Computed values

## MgV2Cl6 (space group C2/m), ultrathin sheet, 2 layers
rVV10 results
remark: not the ground state
magnetic moment: 0.67 μ_B/atom